Simulation summary

Hf1 Se8 Ta1 Ti1 Zr1 (space group P2/m) by LDA -> D(E) averaged from about 0.4 eV below to about 0.4 eV above EF 0.396 states/eV per atom
cadmium zinc telluride (Cd4Zn3Te7) (space group Imm2), neutral V_Zn (site 3 of 3), supercell of 28 atoms by r²SCAN -> average nearest-neighbor outward relaxation at the defect site -0.114 angstrom, maximum host-atom displacement 0.148 angstrom
potassium zinc phosphide (KZnP) (space group P6_3/mmc), (11-20) face, film thickness 4.0 Å by r²SCAN -> surface energy σ 0.5 J/m2
gallium telluride (Ga2Te5) (space group I4/m), Nb_Te (3-fold site), site fraction 1/20 by GGA-PBEsol -> total magnetic moment per cell 0.923 μ_B, maximum local spin moment 0.445 μ_B
zirconium copper phosphide (Zr2CuP) (space group Amm2), Mn_Cu, site fraction 1/7 by HISS -> D(E) averaged from about 0.4 eV below to about 0.4 eV above EF 0.424 states/eV per atom
H2 Ra2 Te1 (space group I4/mmm), (101) face, film thickness 8.5 Å by TPSS (remark: doubtful: it includes the strain energy of another functional's geometry) -> surface energy σ 0.4 J/m2
As1 Cl1 Te1 (space group P3m1), atomically thin sheet, 3 ML by rVV10 -> energy of cleavage 0.8 J/m2
thallium lead telluride (Tl4PbTe3) (space group I4/mcm), Sb_Te (10-fold site), 16.7% Sb-doped by GGA-PBEsol (remark: doubtful) -> total magnetic moment per cell 0.339 μ_B, maximum local spin moment 0.102 μ_B
Sb2 Se2 Te1 (space group R3m), Ni_Sb (next to 3 Se and 3 Te), site fraction 1/14 by rVV10 (remark: doubtful) -> total magnetic moment per cell 1.006 μ_B
sodium iron hydride (NaFeH3) (space group P6_3/mmc), (11-20) face, film thickness 10.0 Å by HSE06 (remark: doubtful: the run may have ended in a false, metastable or unconverged electronic or spin state) -> D(E) averaged from about 0.2 eV below to about 0.2 eV above EF 0.075 states/eV per atom, spin polarisation of the electronic states near the Fermi level -8.02 %, maximum local spin moment 2.117 μ_B
intermetallic SrIn2Bi (space group Pmmn), (100) face, film thickness 4.9 Å by r²SCAN -> surface energy σ 0.4 J/m2
Zn2SiO4 (space group I-42d) by PBEsol+D3(BJ) -> computed max. energy gap near EF 2.751 eV, computed energy of the lowest unoccupied state relative to the highest occupied state 2.751 eV; vs experiment: Zn2SiO4 (willemite, R-3): band gap = 5.4 eV
yttrium scandium indium selenide (Y2ScIn3Se6) (space group C2/m) by HISS (remark: doubtful) -> effective mass of electrons 0.86 mₑ
intermetallic Au4Cu (space group I4/m), (100) face, film thickness 6.4 Å by PET-OMat-S (machine-learned potential) -> surface energy σ 1.1 J/m2; vs experiment: Cu0.2Au0.8 (alloy): mean surface energy = 1.14 J/m² (1123 K)
Co5Cu2 (space group R-3m), (11-20) surface, 3.7 Å film by GGA-PBEsol -> electron work function 4.5 eV
Cu1 Na1 O16 P6 (space group C2/m) by HSE06 -> computed bandgap 4.3 eV
intermetallic Ti3TaCu2 (space group P4/mmm) by PET-OMat-S (machine-learned potential) -> B0 132 GPa
intermetallic La6CoZn2 (space group P-62m) by OFR2 -> D(E) averaged from about 0.4 eV below to about 0.4 eV above EF 1.253 states/eV per atom
MnCo2Ge (space group P4/mmm), Si substituting for Ge, 25% Si by HSEsol -> D(E) averaged from about 0.4 eV below to about 0.4 eV above EF 0.388 states/eV per atom, spin polarisation of the electronic states near the Fermi level -32.54 %
intermetallic BaAuGa2 (space group R-3m) by PET-OMat-S (machine-learned potential) -> softest optical mode frequency at q = 0 (negative if unstable) 48.75 1/cm
intermetallic Ag4Cu, (001) slab, approximately 11 Å in thickness, {103}-oriented in the parent tetragonal frame, zinc in place of the outermost silver by BEEF-vdW -> D(E) averaged from about 0.2 eV below to about 0.2 eV above EF 0.352 states/eV per atom
TlCdF2Br (space group P4mm), sheet, 1 layer by r2SCAN+rVV10 (remark: doubtful) -> valence band maximum below the vacuum level 2.9 eV
Ge7 Si4 Sn1 (space group Pm) by r²SCAN -> a 6.933 angstrom, unit-cell parameter b 4.005 angstrom, unit cell dimension c 9.807 angstrom
intermetallic TiAl2 (space group Cmmm), Ru_Al (site 1 of 3), site fraction 1/24 by vdW-DF3-opt1 -> D(E) averaged from about 0.4 eV below to about 0.4 eV above EF 0.560 states/eV per atom